DFT results

At the DFT-LDA level, NbAg3S3Se (R3m) shows a computed minimum direct band gap of 1.930 eV.
At the HSE06 hybrid DFT level, GaCu2BTe4 (I-4) shows a density ρ of 6.058 g/cm^3, an average nearest-neighbor distance ⟨dNN⟩ of 2.409 angstrom, a unit cell dimension a of 5.877 angstrom, a lattice constant c of 11.40 angstrom and a ⟨dNN⟩ for Te of 2.293 angstrom.
According to PET-OMat-S+D3(BJ) (machine-learned potential), Al3B2As5 (Imm2) has an atomic volume of 18.8 Å^3/atom.
At the DFT (PBEsol) level, K2PtC2 (P-3m1) shows an enthalpy of formation of -0.03 eV atom⁻¹.
At the DFT (PBEsol) level, MgBe2ZnS4 (P-42m) (+1% biaxial strain in the (001) plane) shows an atomic volume of 17.5 Å^3/atom.
At the mBJ level, AlGa2BN4 (P-42m) shows a computed minimum direct band gap of 3.913 eV.
According to mTASK, B7NAs6 (I-4m2) has a hole effective mass (harmonic mean over directions) of 0.224 m0.
According to HSE06 hybrid DFT, ZnLaCa (I4mm) has a Debye temperature from elastic constants of 224.9 K.
At the PET-OMat-S (machine-learned potential) level, In2AgCuS4 (I-4) (remark: without LO-TO splitting) shows a highest-frequency Γ mode without LO–TO splitting of 300 cm⁻¹.
According to r²SCAN+SOC, In4NPAs2 (P3m1) (biaxially strained by +3% in the (10-10) plane, cell otherwise fixed) has a D(E) averaged from about 0.2 eV below to about 0.2 eV above EF of 0.089 states/eV per atom, a strain energy of 20.51 meV/atom and a mean biaxial stress (tension positive) of 4.184 GPa.
According to DFT (PBEsol), InMnAgSe3 (P1) has a bulk modulus B of 53 GPa.
At the r2SCAN meta-GGA level, ZnMgLi2As2 (P-4m2) shows a density ρ of 3.828 g/cm^3, an average nearest-neighbor distance ⟨dNN⟩ of 2.604 angstrom, an avg. distance from Mg to its 4 NNs of 2.643 angstrom and an avg. distance from Zn to its 4 NNs of 2.585 angstrom.
According to DFT (PBEsol), kesterite-type CZGeS (biaxially strained by +3% in the (100) plane, cell otherwise fixed) (remark: without LO-TO splitting) has a highest-frequency Γ mode without LO–TO splitting of 331 cm⁻¹.
At the r²SCAN+D3(BJ) level, ZrTi3Si4 (Cm) (-2% uniaxial strain along [100]) shows an atomic volume of 15.1 Å^3/atom.
According to DFT (PBEsol), Ga5PtZr (P4/mmm) has a softest optical mode frequency at q = 0 (negative if unstable) of 80.26 cm⁻¹, a basal-plane resistivity due to electron-phonon scattering at 300 K of 48.92 μΩ cm, a c-axis electron-phonon resistivity at 300 K of 88.36 μΩ cm, an e-ph coupling constant of 1.569 and an average distance an electron travels between collisions at 300 K of 2.405 nm.
At the DFT (PBEsol) level, high-pressure clinoenstatite (magnesium metasilicate) (C2/c) (under biaxial strain of -0.75% in the (001) plane) shows a strain energy of 0.820 meV/atom and a mean biaxial stress (tension positive) of -1.760 GPa.
At the mBEEF level, chalcopyrite copper aluminium ditelluride shows an enthalpy of formation of -0.45 eV atom⁻¹.
At the r2SCAN meta-GGA level, Nb5Ni (Cmmm) (+2% biaxial strain in the (001) plane, other dimensions held) shows an average nearest-neighbor distance ⟨dNN⟩ of 2.760 angstrom, a shortest bond length from Ni to its first coordination sphere of 2.758 angstrom and a largest Ni–ligand distance in the first coordination shell of 3.303 angstrom.
At the r2SCAN meta-GGA level, FeGa2 (Pmmm) shows a longitudinal acoustic velocity (polycrystalline average) of 5.254 km s⁻¹, a S-wave velocity of the polycrystalline material of 3.008 km s⁻¹ and a Debye temperature from elastic constants of 399.1 K.
At the DFT-LDA level, BaMnAs (P4/nmm) (on the lattice of BaMnP) shows a magnetic moment of 0.55 μB/atom.
At the DFT-LDA level, RbMg4SbBi2 (P4/mmm) (remark: doubtful) shows a mean clamped-ion dielectric constant of 12.04 and a zero-frequency electronic refractive index (directional average) of 3.469.
At the SevenNet-l3i5 (machine-learned potential) level, In2GaAl2N5 (I-4m2) shows an atomic volume of 12.9 Å^3/atom.
According to HSE12, BaCaGe2O6 (Fm-3m) has an electron effective mass of 0.20 m0.
According to DFT (PBEsol), Mo2InGaO8 (Imm2) has a D(E) averaged from about 0.4 eV below to about 0.4 eV above EF of 0.384 states/eV per atom, a degree of spin polarisation around EF of 38.02 % and a maximum spin magnetic moment on a single atom of 0.674 μ_B.